Calculated properties

compound; system; method; remark; core-level Rh 3d5/2 binding energy (from the Fermi level, calibrated to one measured line) [eV]; core-level Rh 3d5/2 binding-energy shift (relative to the substrate's own line) [eV]; initial-state part of the Rh 3d5/2 shift (relative to the substrate's own line) [eV]; final-state (screening) part of the Rh 3d5/2 shift (relative to the substrate's own line) [eV]
Rh(111) (clean surface); "surface Rh atom (bonded to H and 9 Rh, and to Si of the adsorbate; 0.1 Å above the adsorbate-free surface's top heavy atom; one of 2 alike) beside reacted SiH2(NMe2)2 (split into C4H12N2Si (on Rh) and 2 × H (on Rh)), adsorption density 1.01 nm⁻²"; r2SCAN ΔSCF on r2SCAN+rVV10 geometries; "its lab check passed, but had no case like this; other products may be lower"; 307.07; -0.15; -0.44; 0.29